Simulation summary

[DFT-PBE] TiTaCo in Fddd: energy relative to competing phases = 31 meV per atom
[DFT (r2SCAN)] KLaSn in #62: energy relative to competing phases = 92 meV per atom
[DFT (r2SCAN)] P2PaPt2Th in #187: energy relative to competing phases = -3 meV per atom, density of states at the Fermi energy = 0.74 per eV per atom
[r2SCANh] O3RaTi in #63: energy relative to competing phases = 22 meV per atom
[r2SCAN+rVV10] AsAt3Cd3 in #6: energy relative to competing phases = 7 meV per atom
[DFT (r2SCAN)] Ag2LaMg in #166: energy relative to competing phases = 7 meV per atom, density of states at the Fermi energy = 0.80 per eV per atom
[r2SCAN+U+rVV10] Cl5MoTl3 in #39: energy relative to competing phases = 74 meV per atom
[DFT (r2SCAN)] NiS4V2 in #227: energy relative to competing phases = 35 meV per atom, density of states at the Fermi energy = 0.80 per eV per atom
[r2SCAN+rVV10] IK3Na2Se4 in #166: energy relative to competing phases = 29 meV per atom
[r2SCAN+rVV10] HfK2MgSe4 in #10: energy relative to competing phases = 10 meV per atom
[DFT (r2SCAN)] HgLi2O4Si in #121: energy relative to competing phases = 22 meV per atom
[DFT (r2SCAN)] AsRuTe in #14: energy relative to competing phases = -50 meV per atom